Calculated properties

Formula & Space group & Theory & Remark & Electron effective mass m* [m0] \\
\hline
lithium indium oxide (LiInO$_2$) & R3m & mBJ & - & 0.47 \\
KSbS$_2$ & P$\bar{3}$m1 & WC & - & 0.22 \\
LiCdP & R$\bar{3}$m & SCAN+rVV10 & doubtful & 0.14 \\
RbRhS$_2$ & P$\bar{3}$m1 & vdW-DF-cx & - & 0.43 \\
Cs2K2AgAuSb2 & P-1 & HLE16 & - & 0.54 \\
K$_2$PbGeBr$_6$ & R3 & r²SCAN+rVV10 & - & 0.43 \\
KRbZrClI$_3$Br$_2$ & P1 & DFT-LDA & doubtful & 1.17 \\
ordered Sn$_{0.2}$Si$_{0.8}$C & I$\bar{4}$m2 & DFT (r2SCAN) & - & 0.29 \\
Sb$_3$AlSe$_2$S$_2$Te$_2$ & Cm & r²SCAN+D3(BJ) & - & 0.34 \\
SnInAsSe & P3m1 & r²SCAN+D3(BJ) & - & 0.13 \\
Li$_7$O$_2$I$_3$ & I4/mmm & DFT (PBEsol) & - & 0.87 \\
Cd$_2$MgZn$_3$O$_6$ & P1 & DFT (PBEsol) & - & 0.11 \\
LiTaPtZn & F-43m & DFT-LDA & - & 0.31 \\
BaAu$_2$SnS$_4$ & I222 & hybrid DFT (HSE06) & - & 0.38 \\
Rb$_2$MnCl$_5$Br & I4mm & TASK & doubtful & 0.98 \\
BaSrSn2Te4 & P2/m & WC & - & 0.19 \\